{"compound": "monoclinic ordered Hf0.5Ti0.5MoN", "space_group": "Pm", "system": "neutral Mo antisite on the Ti site, 24-atom supercell", "method": "HSE06 hybrid DFT", "remark": "doubtful: the average over energy may be far from the value at the Fermi level itself, and can even change the other way", "density of states within about 0.4 eV of the Fermi level [states/eV per atom]": 0.361}
{"compound": "orthorhombic Ag7AuHf2", "space_group": "Amm2", "method": "r²SCAN+SOC", "density of states within about 0.4 eV of the Fermi level [states/eV per atom]": 0.511}